According to r2SCAN+U, Cr$_{2}$(PO$_{4}$)$_{3}$ (space group #167) has a partial DOS of Cr 3d states at E$_{F}$ per eV and Cr atom of 0.94, a partial DOS of P 3p states at E$_{F}$ per eV and P atom of 0.015 and a partial DOS of O 2p states at E$_{F}$ per eV and O atom of 0.31. According to r2SCAN+rVV10, Rb2K3US6 (space group C2/m) has a partial DOS of U 6d states at E$_{F}$ per eV and U atom of 0.006, a partial DOS of U 5f states at E$_{F}$ per eV and U atom of 0.022 and a partial DOS of S 3p states at E$_{F}$ per eV and S atom of 1.24. At the DFT (r2SCAN) level, Ti$_{2}$Co$_{3}$In (space group #123) shows a partial DOS of Ti 3d states at E$_{F}$ per eV and Ti atom of 0.43, a partial DOS of Co 3d states at E$_{F}$ per eV and Co atom of 0.23, a partial DOS of In 5s states at E$_{F}$ per eV and In atom of 0.028 and a partial DOS of In 5p states at E$_{F}$ per eV and In atom of 0.13. At the DFT (r2SCAN) level, Ni$_{4}$Al (space group #74) shows a partial DOS of Ni 3d states at E$_{F}$ per eV and Ni atom of 0.65 and a partial DOS of Al 3p states at E$_{F}$ per eV and Al atom of 0.16. At the DFT (r2SCAN) level, SrYPd4 (space group F-43m) shows a partial DOS of Sr 4d states at E$_{F}$ per eV and Sr atom of 0.39, a partial DOS of Y 4d states at E$_{F}$ per eV and Y atom of 0.77 and a partial DOS of Pd 4d states at E$_{F}$ per eV and Pd atom of 0.30. At the DFT (r2SCAN) level, Ba$_{2}$Ag$_{3}$Zn$_{4}$Al (space group #115) shows a partial DOS of Ba 5d states at E$_{F}$ per eV and Ba atom of 0.91, a partial DOS of Ag 4d states at E$_{F}$ per eV and Ag atom of 0.039, a partial DOS of Zn 3d states at E$_{F}$ per eV and Zn atom of 0.006 and a partial DOS of Al 3p states at E$_{F}$ per eV and Al atom of 0.73. According to DFT (r2SCAN), Ta$_{2}$Nb$_{5}$Pd$_{2}$ (space group #2) has a partial DOS of Ta 5d states at E$_{F}$ per eV and Ta atom of 0.82, a partial DOS of Nb 4d states at E$_{F}$ per eV and Nb atom of 0.93 and a partial DOS of Pd 4d states at E$_{F}$ per eV and Pd atom of 0.37. According to DFT (r2SCAN), Sc2ZrIn3 (space group P4/mmm) has a partial DOS of Sc 3d states at E$_{F}$ per eV and Sc atom of 0.81, a partial DOS of Zr 4d states at E$_{F}$ per eV and Zr atom of 1.05, a partial DOS of In 5s states at E$_{F}$ per eV and In atom of 0.020 and a partial DOS of In 5p states at E$_{F}$ per eV and In atom of 0.19. At the DFT (r2SCAN) level, SrMgNi$_{8}$Sn$_{4}$ (space group #97) shows a partial DOS of Sr 4d states at E$_{F}$ per eV and Sr atom of 0.30, a partial DOS of Ni 3d states at E$_{F}$ per eV and Ni atom of 0.56, a partial DOS of Sn 5s states at E$_{F}$ per eV and Sn atom of 0.050 and a partial DOS of Sn 5p states at E$_{F}$ per eV and Sn atom of 0.37. At the DFT (r2SCAN) level, CoNiIr (space group C2/m) shows a partial DOS of Co 3d states at E$_{F}$ per eV and Co atom of 0.96, a partial DOS of Ni 3d states at E$_{F}$ per eV and Ni atom of 0.97 and a partial DOS of Ir 5d states at E$_{F}$ per eV and Ir atom of 0.75. At the DFT (r2SCAN) level, Ca$_{2}$CuAg (space group #11) shows a partial DOS of Ca 3d states at E$_{F}$ per eV and Ca atom of 0.54, a partial DOS of Cu 3d states at E$_{F}$ per eV and Cu atom of 0.057 and a partial DOS of Ag 4d states at E$_{F}$ per eV and Ag atom of 0.032. According to r2SCAN+rVV10, Y$_{5}$Te$_{4}$S (space group #139) has a partial DOS of Y 4d states at E$_{F}$ per eV and Y atom of 0.64, a partial DOS of Te 5s states at E$_{F}$ per eV and Te atom of 0.007, a partial DOS of Te 5p states at E$_{F}$ per eV and Te atom of 0.089 and a partial DOS of S 3p states at E$_{F}$ per eV and S atom of 0.041.